RuIr$_{4}$Si$_{5}$ [#65], same cell size and shape as RuCo$_{4}$Si$_{5}$ | PBEsol | density of states within about 0.2 eV of the Fermi level 0.570 states/eV per atom
Ti$_{4}$Al$_{3}$ [#191] | PBEsol | density of states within about 0.2 eV of the Fermi level 0.592 states/eV per atom | shear modulus (Hill average) 97.72 GPa | Young's modulus (Hill average) 231.6 GPa | elastic constant C11 265.7 GPa | elastic constant C12 45.14 GPa | elastic constant C13 61.19 GPa
Sr$_{2}$PtCoSi$_{2}$ [#115] | PBEsol | density of states within about 0.2 eV of the Fermi level 0.498 states/eV per atom
CdPt5Pd2 [I4/mmm], +5.4% shear strain between [001] and [100] | r2SCAN+D3(BJ) | density of states within about 0.2 eV of the Fermi level 1.043 states/eV per atom | shear stress 4.667 GPa